DFT results

Calculations on a neutral vacancy on the Ni sublattice in MnFeNi (space group P3m1) (27-atom host supercell) with GGA-PBEsol (remark: doubtful) yield a spin polarization near the Fermi level of 0.27 %, a net μ_spin per cell of 1.58 Bohr magnetons and a maximum atom-resolved spin moment of 0.805 Bohr magnetons.
With PBE0, we obtain for a Ga₄AlSb₅(112̄0) slab (space group R3m) (slab thickness = 6.5 Å) (remark: doubtful: the step to a band edge, which was taken from another method's bands, may not hold here) an EA of 4.2 eV.